First-principles data

RPBE//r2SCAN+rVV10 predicts that the reaction O-H* + O-Sn(iPr)(NMe2)2* → (O)2Sn(iPr)(NMe2)* + HNMe2 (later ligand exchange; following O-H* + Sn(iPr)(NMe2)3 → O-Sn(iPr)(NMe2)2* + HNMe2; the grafted Sn is bonded to one O of the surface) on hydroxylated rutile-phase SnO<sub>2</sub>(110) bearing 4.7 terminal and 4.7 bridging OH groups per nm² (slab model with a 1.29 nm² lateral cell) (remark: not checked against measurements; sensitive to the slab's thickness) has a reaction energy with products at infinite separation of -0.57 eV, a reaction energy, final state = products on the surface before desorption of -0.54 eV and a desorption energy of the gaseous product of -0.03 eV.